Calculated properties

Formula	Space group	Case	Theory	Calculated E_g [eV]
triclinic Na2 Rb2 S3 Se1 Zr1	#1	-	LDA	2.7
rhombohedral Lu6 S12 Se1	#148	-	r2SCAN+SOC	0.0
rhombohedral La6 Mo1 O12	#148	pressure: 4 GPa	LAK	2.8
hexagonal Al3 Ru1 Ta2	#194	-	HSE06	0.0